Simulation summary

[DD-PBE0 on HSE06 geometries] zinc-blende BN, C–H defect pair (C_N–H_i), charge -1, spin 1/2, about Cs symmetry, nucleus: B with 1 H at 1.39 Å, 2 N at 1.51 Å and 1 C at 1.52 Å, with the most spin (remark: this charge is never the stable one): isotropic component of the boron-11 hyperfine interaction = 58.5 MHz, b(¹¹B) (A∥ = a + 2b) = 36.7 MHz, ¹¹B quadrupolar coupling constant CQ = -1.23 MHz, Voronoi atomic spin population ρ = 0.346 electrons